First-principles data

defect chalcopyrite HgIn2Se4 | r2SCAN+rVV10 | d_NN(In–Se): 2.60 angstrom | d_NN(Hg–Se): 2.67 angstrom
La3 O10 Re2 [C2/m] | DFT (r2SCAN) | d_NN(Re–O): 1.87 angstrom | d_NN(La–O): 2.39 angstrom
CaNb4O11 [P6322] | DFT (r2SCAN) | d_NN(Nb–O): 1.96 angstrom | d_NN(Ca–O): 2.46 angstrom
Bi2 Mg1 O5 [Cmcm] | DFT (r2SCAN) | d_NN(Mg–O): 2.04 angstrom | d_NN(Bi–O): 2.12 angstrom
marokite (CaMn2O4) | r2SCAN+U | d_NN(Mn–O): 1.90 angstrom | d_NN(Ca–O): 2.28 angstrom
Zn(NO3)2·2H2O [P21/c] | r2SCAN+rVV10 | d_NN(H–O): 0.97 angstrom | d_NN(N–O): 1.22 angstrom | d_NN(Zn–O): 2.02 angstrom
C1 S1 Y2 [R-3m] | DFT (r2SCAN) | d_NN(Y–C): 2.53 angstrom | d_NN(Y–S): 2.83 angstrom
Cr1 N2 [P-6m2] | DFT (r2SCAN) | minimum N–N interatomic distance: 1.35 angstrom | d_NN(Cr–N): 1.95 angstrom